First-principles data

DFT (PBEsol) run on Cd2ZnS2Se (Imm2, no. 44), -3.6% uniaxial strain along [010], other dimensions held finished: theoretical direct band gap = 1.054 eV
MACE-MPA-0 (machine-learned potential) run on lead hafnium titanium oxide Pb2HfTiO6 (Imm2, no. 44) finished: bulk modulus B = 116 GPa
r2SCAN+rVV10 run on Cd4S2SeTe (Pmm2, no. 25), at 1.5 GPa finished: near-Fermi-level density of states (DOS, window half-width ≈ 0.2 eV) = 0.133 states/eV per atom
DFT (r2SCAN) run on Ba2AlTaO6 (Fm-3m) finished: Debye temperature (elastic) = 528.8 K